First-principles data

compound; space group; case; theory; IP [eV]
C6H4Cl3CsN2O3; No. 11; (010) face, terminated by O over H, from the bulk band edges; r2SCAN+rVV10; 5.89